Calculated properties

With HSE06+D4, we obtain for GaAlAsP [I212121] (remark: doubtful: it includes the strain energy of another functional's geometry) an E_mix (ref. GaAlAs2 and GaAlP2, both P-4m2) of 2.960 meV atom⁻¹.